Calculated properties

PdHgS2 [C2/m] | HSE | calculated E_g^dir: 2.37 eV